Simulation summary

hydroxylated wurtzite ZnO(0001), with 5.6 bridging OH per nm², surface Zn atom (bonded to 4 O; 1.3 Å below the adsorbate-free surface's top heavy atom) beside the adsorbed product of the step O-H* + GaCl3 → O-GaCl2* + HCl, coverage 0.92 per nm² by PBEsol ΔSCF on r2SCAN+rVV10 geometries (remark: its lab check passed, but had no case like this; the slab has an unscreened polarization field; the slab's own field lowers the top's lines by roughly 0.2 eV against the substrate's; its calibration, in a metal, may not carry over; the product may have lower forms) -> Zn 2p3/2 BE (vs. E_vac of the adsorbate-free surface, one-point calibration to experiment) 1024.68 eV